{"formula": "F7Rb3Si", "sg": "P4/mbm, No. 127", "xc": "DFT-HSE06", "calculated minimum direct band gap [eV]": 8.06, "calculated Eg (with SOC) [eV]": 8.05}
{"formula": "InTaTi4", "sg": "C2/m, No. 12", "xc": "DFT-r2SCAN", "ρλ along the worst axis [×10⁻¹⁶ Ω m²]": 26.9}
{"formula": "Sc2InSi", "sg": "Amm2", "xc": "DFT-r2SCAN", "mean atomic volume [A^3/atom]": 21.2}
{"formula": "C16H18BrNO4", "sg": "P2_1, No. 4", "xc": "r²SCAN+rVV10", "conduction-band effective mass [m_e]": 20.00}
{"formula": "LiPdRhF6", "sg": "P-31c", "xc": "DFT-r2SCAN", "heat of formation [eV/atom]": -2.01}
{"formula": "Er2GaNi2", "sg": "Immm, No. 71", "xc": "DFT-r2SCAN", "number of 5d electrons per erbium atom in filled states": 2.2, "band center ε_5d − EF of occupied Er states [eV]": -2.39, "number of 3d electrons per nickel atom in filled states": 8.9, "band center ε_3d − EF of occupied Ni states [eV]": -2.05, "number of 4s electrons per gallium atom in filled states": 1.2, "band center ε_4s − EF of occupied Ga states [eV]": -7.03}
{"formula": "ZnV4S8", "sg": "F-43m", "xc": "DFT-r2SCAN", "conduction-band effective mass [m_e]": 0.78}
{"formula": "BaAgPoF", "sg": "P4/nmm", "xc": "r²SCAN+rVV10", "first-neighbor distance r(Ba–F) [Å]": 2.67, "first-neighbor distance r(Ag–Po) [Å]": 2.96}
{"formula": "IrPdScZn", "sg": "F-43m, No. 216", "xc": "DFT-r2SCAN", "DOS at EF [per eV per atom]": 0.27}
{"formula": "BaPd2S4Sn", "sg": "I-42m, No. 121", "xc": "DFT-r2SCAN", "lightness (L*)": 59, "CIE 1976 a* coordinate": 1, "yellowness (b*)": 5, "C*": 5}
{"formula": "Au2GaGeLi2", "sg": "P-6m2, No. 187", "xc": "DFT-r2SCAN", "mean atomic volume [A^3/atom]": 16.3}
{"formula": "SnTaV", "sg": "Cmcm, No. 63", "xc": "DFT-r2SCAN", "mean Bader basin volume V_Bader of Ta [Å^3]": 18.1, "mean Bader basin volume V_Bader of V [Å^3]": 13.0, "mean Bader basin volume V_Bader of Sn [Å^3]": 22.1}